First-principles data

We ran r2SCAN on the 36 Zn atoms in amorphous In-Ga-Zn-O (In:Ga:Zn = 5:1:6) (pristine, quenched model 7) (remark: such values missed their lab check; a learned potential made the glass) and found that its mean abs(C_Q) of Zn-67 over all sites is 20.5 MHz, its mean absolute ⁶⁷Zn quadrupolar coupling constant C_Q over the 27 sites coordinated by 4 O atoms is 21.2 MHz and its mean absolute ⁶⁷Zn quadrupolar coupling constant C_Q over the 8 sites coordinated by 5 O atoms is 18.3 MHz.